Computed values

compound, symmetry, method, ⟨d⟩ from the Ce site to its 6 NNs [Å]
rhombohedral KCe₂FeO₆, "R-3, #148", GGA-PBEsol, 2.267